First-principles data

Crystal; Space group; Case; Method; C_Q(¹¹B) [MHz]; Voronoi spin population of the atom [electrons]
BN; F-43m; Si on B's site next to a vacancy of B, charge -1, spin 1/2, about Cs symmetry, nucleus: B with 4 N at 1.52 to 1.58 Å, 1.52 Å from the atom with the most spin, mean of 2 alike; r²SCAN on HSE06 geometries; 0.45; -0.009